Simulation summary

formula, space group, case, functional, remark, result, observed
Ti3ZrC3, Cmcm, -, r2SCAN meta-GGA, -, "theoretical density 5.240 g cm⁻³; mean NN distance 2.134 Å; lattice parameter a 8.992 Å; cell length b 8.832 Å; c lattice constant 4.323 Å; ⟨dNN⟩ (Zr site, 3-fold coordination) 2.261 Å", -
orthorhombic CsRb₄I₅, "Immm, No. 71", -, r2SCAN meta-GGA, -, mean atomic volume 52.5 Å3/atom, -
monoclinic Ag₅S₂Cl, "C2/m, No. 12", -, DFT (PBEsol), without LO-TO splitting, highest optical phonon frequency at Γ 285 cm^-1, -
La3RuSn, Pm-3m, at 1 GPa, optPBE-vdW, -, mean atomic volume 32.2 Å3/atom, -
Kr, Im-3m, at 2 GPa, LDA+SOC, -, me* 0.40 m0, "Kr (solid, Fm-3m) at ambient pressure: electron mass 0.5 m_e (from Wannier series of methyl iodide impurity, impurity absorption spectra)"
H-type La₂Si₂O₇, "P-1, No. 2", +0.75% uniaxial strain along [010], r2SCAN meta-GGA, -, min. optical phonon freq. at Γ (imag. as negative) 48.71 cm^-1; mean high-frequency relative permittivity 3.446; directionally averaged long-wavelength refractive index 1.856, "unstrained La2Si2O7 (phase not stated): refractive index 1.762 (at 589 nm, greatest principal value)"
h-W₂N₃, -, +2.4% uniaxial strain along [0001], HISS+SOC, -, calculated electronic band gap 0.00 eV, -
VCo2, Immm, -, PET-OMat-S (machine-learned potential), -, modulus of rigidity (Hill average) 68.05 GPa; VRH Young's modulus 182.6 GPa; ν_VRH 0.342; longitudinal wave speed cL in a polycrystal 5.864 km s⁻¹; isotropic aggregate VS 2.876 km s⁻¹; Debye temperature (elastic) 427.8 K, -
orthorhombic Pd₅Ir₃, "Cmmm, No. 65", -, PET-MAD-S 1.6 (machine-learned potential), -, Debye temperature (elastic) 332.7 K, -
tetragonal Al₂PtTi, "P4/mmm, No. 123", -, RPA@r2SCAN, -, formation energy per atom -0.71 eV atom⁻¹, -
tetragonal CuSrBr₄, "I4/mcm, No. 140", -, DFT-LDA, -, net magnetization 0.00 μB per atom, -
rhombohedral Zn₂HgSn₂Te₅, "R3m, No. 160", -, AK13, -, harmonic average of the effective mass of holes over crystal directions 0.625 m0, -